First-principles data

Mg2CrF6 (P42/mnm) by r2SCAN+U => computed band gap 1.78 eV
FePdAu (C2/m, monoclinic) by r2SCAN meta-GGA => net magnetic moment 1.19 μB per atom